First-principles data

MgCd3Se3Te in Pmm2, -0.5% biaxial strain in the (001) plane | r2SCAN meta-GGA | longest distance from Cd to its first shell of neighbours: 2.994 Å | strain normal to the (001) plane: 0.402 %
Cd2LaNi in Cmcm | r2SCAN meta-GGA | longest distance from Cd to its first shell of neighbours: 3.400 Å
ordered Cd0.2Zn0.8O in Immm | r2SCAN meta-GGA | longest distance from Cd to its first shell of neighbours: 2.322 Å
Ag2CdGa2S8Zn3 in P1, uniaxial strain ∥ [010]: +1.5% | r2SCAN meta-GGA | longest distance from Cd to its first shell of neighbours: 2.544 Å | mean transverse strain: -0.479 %
ordered Cd0.5Zn0.5Te in Pna2_1, uniaxial strain ∥ [001]: -1.2% | r2SCAN meta-GGA | longest distance from Cd to its first shell of neighbours: 2.839 Å | mean transverse strain: 0.312 %
Cd3Hg2Se2Te3 in Cm, -0.8% biaxial strain in the (001) plane | r2SCAN meta-GGA | longest distance from Cd to its first shell of neighbours: 2.824 Å | strain normal to the (001) plane: 0.682 %
Cd2Mg3S3Se2 in Imm2, -1.6% biaxial strain in the (010) plane | r2SCAN meta-GGA | longest distance from Cd to its first shell of neighbours: 2.625 Å | strain normal to the (010) plane: 1.592 %